WC predicts that K2NiF4-type Ca2GeO4 [I4/mmm] (+1.5% biaxial strain in the (100) plane, other dimensions held) has a theoretical bandgap energy of 2.98 eV.
r2SCAN meta-GGA gives Sn6Ge3Si5 [R3m] a theoretical bandgap energy of 0.00 eV.